Computed values

gaseous MoCl2(NCMe)2, name: bis(acetonitrile)dichloromolybdenum; G0W0@ωB97X-D3(BJ)//ωB97X-D3(BJ) (remark: not checked against measurements); EB of occupied level 13 (numbered from the HOMO, degenerate levels grouped): 15.2 eV; EB of occupied level 14 (numbered from the HOMO, degenerate levels grouped): 16.4 eV; EB of occupied level 15 (numbered from the HOMO, degenerate levels grouped): 16.8 eV; EB of occupied level 16 (numbered from the HOMO, degenerate levels grouped): 18.2 eV; EB of occupied level 17 (numbered from the HOMO, degenerate levels grouped): 22.1 eV; EB of occupied level 18 (numbered from the HOMO, degenerate levels grouped): 25.7 eV
gaseous IrCp(py), name: (cyclopentadienyl)(pyridine)iridium; G0W0@ωB97X-D3(BJ)//ωB97X-D3(BJ) (remark: not checked against measurements); EB of occupied level 13 (numbered from the HOMO, degenerate levels grouped): 15.1 eV; EB of occupied level 14 (numbered from the HOMO, degenerate levels grouped): 16.2 eV; EB of occupied level 15 (numbered from the HOMO, degenerate levels grouped): 17.3 eV; EB of occupied level 16 (numbered from the HOMO, degenerate levels grouped): 18.0 eV; EB of occupied level 17 (numbered from the HOMO, degenerate levels grouped): 18.3 eV; EB of occupied level 18 (numbered from the HOMO, degenerate levels grouped): 19.4 eV